DFT results

We ran DFT-HSE06 on YCs<sub>3</sub>F<sub>6</sub> (R-3c) and found that its calculated least direct gap is 8.19 eV.

When ThBeO<sub>3</sub> (R-3c) is calculated with DFT-HSE06, the calculated least direct gap is 6.17 eV.